1. Nb$_{5}$WMn$_{4}$ (110) surface (P4/mmm), 4.3 Å thick: r2SCAN+rVV10 work function 4.42 eV
2. W$_{2}$AlGe$_{3}$ (Amm2): PET-OMAD-S (machine-learned potential) volume 14.9 Å³ per atom